Calculated properties

Y₂Pd₃AgSi₄ in P4̄m2 was studied in r²SCAN, where its mean Bader charge (Y) equals 1.77 e, its mean Bader charge (Pd) equals -1.27 e, its mean Bader charge (Ag) equals -0.48 e and its mean Bader charge (Si) equals 0.19 e. CsMoCl₆ in R3m was studied in r2SCAN+U+rVV10, where its mean Bader basin volume (Cs) equals 34.4 Å³, its mean Bader basin volume (Mo) equals 11.2 Å³ and its mean Bader basin volume (Cl) equals 31.1 Å³. Within r2SCAN+rVV10, TlNpGeSe₃ in P2₁/m is found to have a nearest neighbours (Ge–Se) of 2.50 Å, a nearest neighbours (Np–Se) of 2.89 Å and a nearest neighbours (Tl–Se) of 3.14 Å. Ag2CdSiTe3S in Cm was studied in GW (G₀W₀@r2SCAN), where its computed least direct gap equals 1.41 eV, its quasiparticle weight at valence top equals 0.77, its quasiparticle weight at conduction bottom equals 0.79, its computed band gap with spin-orbit coupling equals 1.29 eV and its computed least direct gap with spin-orbit coupling equals 1.32 eV.